Computed values

the reaction N2H4* → NH2NH* + H* on Rh(211) precovered with 1.7 hfac per nm², 1.78 nm² cell, hfac: hexafluoroacetylacetonate
functional: rev-vdW-DF2
remark: this method missed its lab check on clean surfaces' barriers; the layer rearranges into a higher form than its reference, and a lower one may exist; the layer has a lower arrangement that the search missed; the barrier may be too high, as the path starts above the reactants' lowest state; the search may have missed a lower arrangement of the layer
intrinsic activation energy of the surface step, from the adsorbed reactant: 1.32 eV
ETS − E(separately adsorbed products): 1.18 eV

hydroxylated HfO2(-111) of the monoclinic phase, with 2.3 terminal and 2.3 bridging OH groups per nm², reaction O-H* + O-Mg(C5H5)* → (O)2Mg* + CpH (later ligand exchange; following O-H* + MgCp2 → O-Mg(C5H5)* + CpH; the grafted Mg is bonded to two O and one OH of the surface), cell area 1.31 nm²
functional: r²SCAN+rVV10
E_HOMO (slab, vs. vacuum, before reaction): -5.82 eV
lowest unoccupied eigenvalue of the slab prior to the step (E_vac = 0): -2.11 eV
change in outward dipole moment per cell from the initial surface to the transition state: 0.61 e Å
TS partial charge on the reacting Hf atom (Hirshfeld partitioning): 0.98 e